Computed values

r²SCAN+rVV10 gives KHCl2 (P21/m) a shortest interatomic distance involving K of 2.995 angstrom.